DFT results

1. pair of neutral Ni and Hf atoms in vacuum, lowest state found, referenced to the free atoms: scalar-relativistic r2SCAN (remark: not checked against measurements) interaction energy (0.3 Å apart) 10958.2 eV, interaction energy (0.35 Å apart) 7227.6 eV, interaction energy (0.4 Å apart) 4859.4 eV, interaction energy (0.45 Å apart) 3372.6 eV, interaction energy (0.5 Å apart) 2407.5 eV, interaction energy (0.6 Å apart) 1287.1 eV
2. pair of neutral Y and Ta atoms in vacuum, lowest state found, referenced to the free atoms: scalar-relativistic LDA (remark: not checked against measurements) interaction energy (0.8 Å apart) 577.6 eV, interaction energy (0.9 Å apart) 352.7 eV, interaction energy (1 Å apart) 217.1 eV
3. an isolated pair of neutral Mn and W atoms, lowest electronic state found, relative to the separate atoms: scalar-relativistic CCSD(T) (remark: not checked against measurements) interaction energy (0.4 Å apart) 4576.9 eV, interaction energy (0.45 Å apart) 3180.4 eV, interaction energy (0.5 Å apart) 2272.8 eV, interaction energy (0.6 Å apart) 1226.0 eV, interaction energy (0.7 Å apart) 672.5 eV, interaction energy (0.8 Å apart) 371.9 eV
4. an isolated pair of neutral Sc and Zr atoms, lowest electronic state found, relative to the separate atoms: scalar-relativistic r2SCAN (remark: not checked against measurements) interaction energy (0.6 Å apart) 848.3 eV, interaction energy (0.7 Å apart) 514.3 eV, interaction energy (0.8 Å apart) 315.0 eV
5. an isolated pair of neutral Mg and Tl atoms, lowest electronic state found, relative to the separate atoms: scalar-relativistic ωB97M-V (remark: not checked against measurements) interaction energy (0.25 Å apart) 9197.6 eV, interaction energy (0.3 Å apart) 5909.7 eV, interaction energy (0.35 Å apart) 3992.4 eV, interaction energy (0.4 Å apart) 2796.9 eV, interaction energy (0.45 Å apart) 2004.0 eV, interaction energy (0.5 Å apart) 1459.1 eV
6. pair of neutral Cl and Ag atoms in vacuum, lowest state found, referenced to the free atoms: scalar-relativistic CCSD(T) (remark: not checked against measurements) interaction energy (0.3 Å apart) 5662.3 eV, interaction energy (0.35 Å apart) 3907.0 eV, interaction energy (0.4 Å apart) 2724.9 eV, interaction energy (0.45 Å apart) 1958.8 eV, interaction energy (0.5 Å apart) 1447.1 eV, interaction energy (0.6 Å apart) 841.8 eV
7. pair of neutral K and Cd atoms in vacuum, lowest state found, referenced to the free atoms: scalar-relativistic PBE0 (remark: not checked against measurements) interaction energy (2 Å apart) 4.921 eV, interaction energy (2.2 Å apart) 2.937 eV, interaction energy (2.4 Å apart) 1.697 eV, interaction energy (2.6 Å apart) 0.940 eV, interaction energy (2.8 Å apart) 0.476 eV, interaction energy (3 Å apart) 0.199 eV
8. pair of neutral F and Mo atoms in vacuum, lowest state found, referenced to the free atoms: scalar-relativistic ωB97M-V (remark: not checked against measurements) interaction energy (0.5 Å apart) 767.4 eV, interaction energy (0.6 Å apart) 425.2 eV, interaction energy (0.7 Å apart) 234.1 eV, interaction energy (0.8 Å apart) 131.9 eV, interaction energy (0.9 Å apart) 76.55 eV, interaction energy (1 Å apart) 45.19 eV